At the DFT (PBEsol) level, Ru5Ge2Si3 (P2/m) shows a mean distance from the Ru site to its first shell of neighbours of 2.705 Å. At the DFT (r2SCAN) level, Cu2Ag7 (P-31m, No. 162) (6 GPa) shows a change in volume of -4.637 %. According to PBEsol+DMFT, A15 Nb3Sn (uniaxial [001] strain of +0.8%) has a calculated band gap of 0.00 eV. In the lab, unstrained Nb3Sn (A15, Pm-3n) shows a band gap of 0 eV (a metal, no gap). According to DFT (PBEsol), ScCu5 (F-43m) has a density of states within about 0.2 eV of the Fermi level of 0.600 states/eV per atom, a shear modulus (Hill average) of 48.20 GPa, a Young's modulus (Hill average) of 129.7 GPa, an elastic constant C11 of 197.9 GPa, an elastic constant C12 of 110.5 GPa and an elastic constant C44 of 51.43 GPa.